Computed values

TM predicts that Li4SnPbS4Se2 [Cm] (remark: doubtful: it includes the strain energy of another functional's geometry) has a mixing energy relative to Li2SnS2Se and Li2PbS2Se in the Cmc21 structure of -0.910 meV/atom.